Simulation summary

* francium bromide (FrBr2) in C2/m: DFT-PBEsol ΔHf -1.35 eV per atom